Calculated properties

Ge$_{3}$Si$_{2}$C (P3m1), neutral C-site vacancy, 24-atom cell by DFT (PBEsol) → electronic density of states near the Fermi level (within about 0.4 eV) 0.265 states/eV per atom
KBi$_{2}$ (I4$_{1}$/amd), substitutional Rb impurity at the K site, under +3.6% of biaxial strain in the (001) plane, 1 in 8 by DFT (PBEsol) (remark: doubtful) → electronic density of states near the Fermi level (within about 0.4 eV) 0.475 states/eV per atom
B35 iron germanide, neutral Ge self-interstitial, 36-atom cell by DFT (PBE) → electronic density of states near the Fermi level (within about 0.4 eV) 0.793 states/eV per atom, DOS spin polarization near E$_{F}$ -44.59 %, maximum local spin moment 1.636 μB
Ni$_{8}$GeSi$_{7}$ (Cm), substitutional Ag impurity at the Ni site (site 4 of 6), 12.5% Ag by SCAN → electronic density of states near the Fermi level (within about 0.4 eV) 0.311 states/eV per atom